With DFT (LDA), we obtain for AgCu2Sn (P-6m2) a density of states within about 0.2 eV of the Fermi energy of 0.397 states/eV per atom and a ⟨vF⟩ of 9.772 10⁵ m/s.